Computed values

Q: What does PBE0-D3(BJ) give for the gas-phase reaction SeBr2 → SeBr + Br?
A: The Se-Br internuclear distance to the outgoing ligand in the undissociated reactant is 2.300 angstrom, the overall Wiberg-Mayer bond order between the leaving ligand and the rest of the complex is 0.99, the relaxed force constant of the dissociating bond is 219 N/m, the total Bader charge of the departing ligand in the reactant complex is -0.19 e and the vertical electronic dissociation energy (unrelaxed fragments) is 229 kJ/mol.